DFT results

crystal & symmetry & functional & Drude plasma frequency [eV] \\
\hline
intermetallic Mg2Au2InGa & P-4m2 & r2SCAN, from the optical spectrum & 7.35 \\